Simulation summary

Crystal  Case  Functional  Remark  Result
F-terminated Si(100)-(2×1) (one F per dimer atom)  etch step (*Ge)(*Si)(*SiF)SiF + HF(g) → (*Ge)(*SiF)SiF2 + *SiH (HF breaking the Si-Si back bond; Ge in place of one of the site's Si neighbours), 1.18 nm² surface cell  r²SCAN+rVV10  -  Si-F distance at the transition state (a bond that the reaction forms) 1.89 Å; Si-H distance at the transition state (a bond that the reaction forms) 1.97 Å; scissile F–H bond length in the transition structure 1.05 Å; scissile Si–Si bond length in the transition-state geometry 2.76 Å; lower-bound value of the transition structure's imaginary frequency 456 cm-1
a-SiO2 with 4.1 Si-CH3 groups/nm²  etch step (*O)2Si(CH3)2 + HF(g) + H2O(g) → (*O)2SiF(CH3) + CH4(g) + H2O(g) (HF replacing CH3, with H2O as the proton's relay), fourfold-coordinated Si, initially 1.64/1.65 Å from its O neighbors and 1.84/1.85 Å from its C neighbors, 1.85 Å bond dissociates, 1.45 nm² simulation cell  r²SCAN+rVV10  one patch of a glass that a learned potential made; one site of one small amorphous model  Si-F distance at the transition state (a bond that the reaction forms) 1.84 Å; O-H distance at the transition state (a bond that the reaction forms) 1.00 Å; C-H distance at the transition state (a bond that the reaction forms) 1.40 Å; scissile F–H bond length in the transition structure 1.58 Å; scissile O–H bond length in the transition structure 1.25 Å; scissile Si–C bond length in the transition structure 2.04 Å